Calculated properties

According to DFT-PBEsol, BaMgZnGa2 [I-4m2] has an elastic stiffness constant C$_{33}$ of 78.20 GPa, an elastic stiffness constant C$_{44}$ of 38.36 GPa, a polycrystalline Poisson's ratio ν (Hill average) of 0.219, a longitudinal wave velocity of the polycrystalline aggregate of 4.135 km s⁻¹, a polycrystalline shear wave velocity of 2.480 km s⁻¹ and a θ$_{D}$^el of 287.2 K.

According to DFT-PBEsol, Zr$_{2}$Nb$_{2}$Cu [I4/mmm] has an elastic stiffness constant C$_{33}$ of 159.0 GPa, an elastic stiffness constant C$_{44}$ of 44.11 GPa, a direction-averaged Drude plasma frequency of 4.631 eV, an intraband plasma frequency ω$_{p}$ (E ∥ ab) of 5.160 eV, a Drude ħω_p (c-axis component) of 3.330 eV and a direction-averaged ρλ of 9.146 10⁻¹⁶ Ω m².

At the DFT-PBEsol level, CaTi$_{2}$Ir$_{2}$ [I4/mmm] shows an elastic stiffness constant C$_{33}$ of 221.8 GPa, an elastic stiffness constant C$_{44}$ of 37.91 GPa, a direction-averaged Drude plasma frequency of 3.333 eV, an intraband plasma frequency ω$_{p}$ (E ∥ ab) of 3.139 eV, a Drude ħω_p (c-axis component) of 3.689 eV and a direction-averaged ρλ of 15.43 10⁻¹⁶ Ω m².

According to DFT-PBEsol, SrMgGaGe2 [I-4m2] has an elastic stiffness constant C$_{33}$ of 82.99 GPa, an elastic stiffness constant C$_{44}$ of 15.87 GPa, a direction-averaged Drude plasma frequency of 4.702 eV, an intraband plasma frequency ω$_{p}$ (E ∥ ab) of 3.329 eV, a Drude ħω_p (c-axis component) of 6.645 eV and a direction-averaged ρλ of 18.07 10⁻¹⁶ Ω m².

According to DFT-PBEsol, Ni$_{2}$In$_{2}$Sb [P$\bar{3}$m1] has an elastic stiffness constant C$_{33}$ of 161.8 GPa, an elastic stiffness constant C$_{44}$ of 33.74 GPa, a polycrystalline Poisson's ratio ν (Hill average) of 0.380, a longitudinal wave velocity of the polycrystalline aggregate of 3.997 km s⁻¹, a polycrystalline shear wave velocity of 1.758 km s⁻¹ and a θ$_{D}$^el of 226.4 K.

At the DFT-PBEsol level, Sn2Ge3SiN8 [R3m] shows an elastic stiffness constant C$_{33}$ of 443.4 GPa, an elastic stiffness constant C$_{44}$ of 119.2 GPa, a polycrystalline Poisson's ratio ν (Hill average) of 0.252, a hardness (Vickers, empirical estimate) of 19.40 GPa, a longitudinal wave velocity of the polycrystalline aggregate of 7.693 km s⁻¹ and a polycrystalline shear wave velocity of 4.427 km s⁻¹.

At the DFT-PBEsol level, Zr$_{2}$SnN [P6$_{3}$/mmc] shows an elastic stiffness constant C$_{33}$ of 262.6 GPa, an elastic stiffness constant C$_{44}$ of 95.13 GPa, a polycrystalline Poisson's ratio ν (Hill average) of 0.282, a longitudinal wave velocity of the polycrystalline aggregate of 5.730 km s⁻¹, a polycrystalline shear wave velocity of 3.155 km s⁻¹ and a θ$_{D}$^el of 408.2 K.

At the DFT-PBEsol level, HfCu2Si2 [I4/mmm] shows an elastic stiffness constant C$_{33}$ of 254.9 GPa, an elastic stiffness constant C$_{44}$ of 71.10 GPa, a direction-averaged Drude plasma frequency of 3.448 eV, an intraband plasma frequency ω$_{p}$ (E ∥ ab) of 3.624 eV, a Drude ħω_p (c-axis component) of 3.064 eV and a direction-averaged ρλ of 21.21 10⁻¹⁶ Ω m².

At the DFT-PBEsol level, ZrOTe [P4/nmm] shows an elastic stiffness constant C$_{33}$ of 36.52 GPa, an elastic stiffness constant C$_{44}$ of 17.45 GPa and a polycrystalline Poisson's ratio ν (Hill average) of 0.218.

At the DFT-PBEsol level, AlRhF6 [R-3] shows an elastic stiffness constant C$_{33}$ of 129.1 GPa, an elastic stiffness constant C$_{44}$ of 77.11 GPa, a polycrystalline Poisson's ratio ν (Hill average) of 0.137, a longitudinal wave velocity of the polycrystalline aggregate of 4.984 km s⁻¹, a polycrystalline shear wave velocity of 3.234 km s⁻¹ and a θ$_{D}$^el of 471.4 K.

At the DFT-PBEsol level, ordered Al$_{2}$SnTe$_{0.5}$S$_{0.5}$ [I$\bar{4}$] shows an elastic stiffness constant C$_{33}$ of 72.79 GPa, an elastic stiffness constant C$_{44}$ of 30.79 GPa, a polycrystalline Poisson's ratio ν (Hill average) of 0.292, a longitudinal wave velocity of the polycrystalline aggregate of 4.622 km s⁻¹, a polycrystalline shear wave velocity of 2.505 km s⁻¹ and a θ$_{D}$^el of 276.9 K.

At the DFT (LDA) level, MgZnSe2 [R-3m] shows an elastic stiffness constant C$_{33}$ of 140.2 GPa, an elastic stiffness constant C$_{44}$ of 48.99 GPa, a polycrystalline Poisson's ratio ν (Hill average) of 0.250, a longitudinal wave velocity of the polycrystalline aggregate of 5.117 km s⁻¹, a polycrystalline shear wave velocity of 2.955 km s⁻¹ and a θ$_{D}$^el of 365.3 K.

At the DFT-HSE06 level, BaIrRhC$_{2}$ [I$\bar{4}$m2] shows an elastic stiffness constant C$_{33}$ of 187.8 GPa, an elastic stiffness constant C$_{44}$ of 19.15 GPa, a polycrystalline Poisson's ratio ν (Hill average) of 0.312, a longitudinal wave velocity of the polycrystalline aggregate of 4.704 km s⁻¹, a polycrystalline shear wave velocity of 2.458 km s⁻¹ and a θ$_{D}$^el of 325.3 K.

According to optPBE-vdW, TaWRu$_{4}$Pt$_{2}$ [I4/mmm] has an elastic stiffness constant C$_{33}$ of 427.8 GPa, an elastic stiffness constant C$_{44}$ of 221.7 GPa, a polycrystalline Poisson's ratio ν (Hill average) of 0.250, a longitudinal wave velocity of the polycrystalline aggregate of 5.683 km s⁻¹, a polycrystalline shear wave velocity of 3.282 km s⁻¹ and a θ$_{D}$^el of 440.1 K.

According to DFT-PBEsol, CaZnSi [I4$_{1}$md] has an elastic stiffness constant C$_{33}$ of 151.8 GPa, an elastic stiffness constant C$_{44}$ of 40.40 GPa, a direction-averaged Drude plasma frequency of 3.604 eV, an intraband plasma frequency ω$_{p}$ (E ∥ ab) of 4.162 eV, a Drude ħω_p (c-axis component) of 2.078 eV and a direction-averaged ρλ of 18.49 10⁻¹⁶ Ω m².

According to DFT-HSE06, Nb$_{4}$Mo [I4/m] has an elastic stiffness constant C$_{33}$ of 292.3 GPa, an elastic stiffness constant C$_{44}$ of 9.67 GPa, a polycrystalline Poisson's ratio ν (Hill average) of 0.431, a longitudinal wave velocity of the polycrystalline aggregate of 5.097 km s⁻¹, a polycrystalline shear wave velocity of 1.772 km s⁻¹ and a θ$_{D}$^el of 231.9 K.

According to DFT-PBEsol, SrYAu$_{2}$Ga$_{2}$ [P$\bar{3}$m1] has an elastic stiffness constant C$_{33}$ of 84.02 GPa, an elastic stiffness constant C$_{44}$ of 27.19 GPa, a polycrystalline Poisson's ratio ν (Hill average) of 0.270, a longitudinal wave velocity of the polycrystalline aggregate of 3.668 km s⁻¹, a polycrystalline shear wave velocity of 2.060 km s⁻¹ and a θ$_{D}$^el of 242.3 K.

According to DFT-PBEsol, YHfAl$_{6}$ [P$\bar{6}$m2] has an elastic stiffness constant C$_{33}$ of 168.2 GPa, an elastic stiffness constant C$_{44}$ of 82.15 GPa, a polycrystalline Poisson's ratio ν (Hill average) of 0.275, a longitudinal wave velocity of the polycrystalline aggregate of 5.639 km s⁻¹, a polycrystalline shear wave velocity of 3.140 km s⁻¹ and a θ$_{D}$^el of 398.6 K.

According to DFT-PBEsol, Ti$_{4}$VIr$_{3}$ [I4/mmm] has an elastic stiffness constant C$_{33}$ of 378.2 GPa, an elastic stiffness constant C$_{44}$ of 84.50 GPa, a polycrystalline Poisson's ratio ν (Hill average) of 0.329, a longitudinal wave velocity of the polycrystalline aggregate of 5.402 km s⁻¹, a polycrystalline shear wave velocity of 2.724 km s⁻¹ and a θ$_{D}$^el of 374.0 K.

At the DFT-PBEsol level, VHfNbC$_{3}$ [P$\bar{3}$m1] shows an elastic stiffness constant C$_{33}$ of 524.7 GPa, an elastic stiffness constant C$_{44}$ of 231.8 GPa, a polycrystalline Poisson's ratio ν (Hill average) of 0.214, a longitudinal wave velocity of the polycrystalline aggregate of 7.803 km s⁻¹, a polycrystalline shear wave velocity of 4.708 km s⁻¹ and a θ$_{D}$^el of 704.8 K.

According to DFT-HSE06, Ti$_{4}$NiGaC$_{2}$ [P$\bar{6}$m2] has an elastic stiffness constant C$_{33}$ of 278.9 GPa, an elastic stiffness constant C$_{44}$ of 86.34 GPa, a polycrystalline Poisson's ratio ν (Hill average) of 0.258, a longitudinal wave velocity of the polycrystalline aggregate of 7.341 km s⁻¹, a polycrystalline shear wave velocity of 4.193 km s⁻¹ and a θ$_{D}$^el of 593.8 K.

According to BLYP, KAgTiF$_{6}$ [P312] has an elastic stiffness constant C$_{33}$ of 24.13 GPa, an elastic stiffness constant C$_{44}$ of 10.60 GPa, a polycrystalline Poisson's ratio ν (Hill average) of 0.327, a longitudinal wave velocity of the polycrystalline aggregate of 3.567 km s⁻¹, a polycrystalline shear wave velocity of 1.808 km s⁻¹ and a θ$_{D}$^el of 228.1 K.

According to DFT-PBEsol, HfZn$_{3}$Ga$_{3}$ [R$\bar{3}$m] has an elastic stiffness constant C$_{33}$ of 156.9 GPa, an elastic stiffness constant C$_{44}$ of 36.71 GPa, a polycrystalline Poisson's ratio ν (Hill average) of 0.259, a longitudinal wave velocity of the polycrystalline aggregate of 4.441 km s⁻¹, a polycrystalline shear wave velocity of 2.534 km s⁻¹ and a θ$_{D}$^el of 323.4 K.

According to DFT-PBEsol, CaSnWO6 [P312] has an elastic stiffness constant C$_{33}$ of 100.3 GPa, an elastic stiffness constant C$_{44}$ of 39.69 GPa, a polycrystalline Poisson's ratio ν (Hill average) of 0.301, a longitudinal wave velocity of the polycrystalline aggregate of 5.169 km s⁻¹, a polycrystalline shear wave velocity of 2.757 km s⁻¹ and a θ$_{D}$^el of 387.0 K.

At the DFT-PBEsol level, CaPdO$_{3}$ [R$\bar{3}$] shows an elastic stiffness constant C$_{33}$ of 180.8 GPa, an elastic stiffness constant C$_{44}$ of 64.26 GPa, a polycrystalline Poisson's ratio ν (Hill average) of 0.346, a longitudinal wave velocity of the polycrystalline aggregate of 6.313 km s⁻¹, a polycrystalline shear wave velocity of 3.063 km s⁻¹ and a θ$_{D}$^el of 442.6 K.

According to DFT-PBEsol, Sr2Au [I4/mcm] has an elastic stiffness constant C$_{33}$ of 43.82 GPa, an elastic stiffness constant C$_{44}$ of 9.03 GPa, a direction-averaged Drude plasma frequency of 3.435 eV, an intraband plasma frequency ω$_{p}$ (E ∥ ab) of 3.347 eV, a Drude ħω_p (c-axis component) of 3.605 eV and a direction-averaged ρλ of 18.58 10⁻¹⁶ Ω m².

According to DFT-PBEsol, Nb3Ru2Mo2 [R-3m] has an elastic stiffness constant C$_{33}$ of 366.2 GPa, an elastic stiffness constant C$_{44}$ of 103.3 GPa, a polycrystalline Poisson's ratio ν (Hill average) of 0.324, a longitudinal wave velocity of the polycrystalline aggregate of 6.090 km s⁻¹, a polycrystalline shear wave velocity of 3.110 km s⁻¹ and a θ$_{D}$^el of 415.2 K.

At the DFT-PBEsol level, Hf$_{3}$TaC$_{4}$ [P4/mmm] shows an elastic stiffness constant C$_{33}$ of 599.7 GPa, an elastic stiffness constant C$_{44}$ of 190.3 GPa, a polycrystalline Poisson's ratio ν (Hill average) of 0.195, a longitudinal wave velocity of the polycrystalline aggregate of 6.407 km s⁻¹, a polycrystalline shear wave velocity of 3.944 km s⁻¹ and a θ$_{D}$^el of 568.2 K.

According to DFT-PBEsol, Nb5MoCN5 [P3m1] has an elastic stiffness constant C$_{33}$ of 796.2 GPa, an elastic stiffness constant C$_{44}$ of 195.4 GPa, a polycrystalline Poisson's ratio ν (Hill average) of 0.234, a longitudinal wave velocity of the polycrystalline aggregate of 8.621 km s⁻¹, a polycrystalline shear wave velocity of 5.078 km s⁻¹ and a θ$_{D}$^el of 762.1 K.

At the rVV10 level, TaZrMoS$_{6}$ [P3m1] shows an elastic stiffness constant C$_{33}$ of 52.06 GPa, an elastic stiffness constant C$_{44}$ of 8.99 GPa and a polycrystalline Poisson's ratio ν (Hill average) of 0.288.

According to DFT-PBEsol, LuRu$_{2}$Ga$_{2}$B [P4/mmm] has an elastic stiffness constant C$_{33}$ of 293.7 GPa, an elastic stiffness constant C$_{44}$ of 54.30 GPa, a direction-averaged Drude plasma frequency of 3.456 eV, an intraband plasma frequency ω$_{p}$ (E ∥ ab) of 3.423 eV, a Drude ħω_p (c-axis component) of 3.521 eV and a direction-averaged ρλ of 21.74 10⁻¹⁶ Ω m².

According to HSE12s, Sr3CaCl8 [I4/mmm] has an elastic stiffness constant C$_{33}$ of 77.01 GPa, an elastic stiffness constant C$_{44}$ of 8.35 GPa, a polycrystalline Poisson's ratio ν (Hill average) of 0.337, a longitudinal wave velocity of the polycrystalline aggregate of 4.382 km s⁻¹, a polycrystalline shear wave velocity of 2.172 km s⁻¹ and a θ$_{D}$^el of 240.2 K.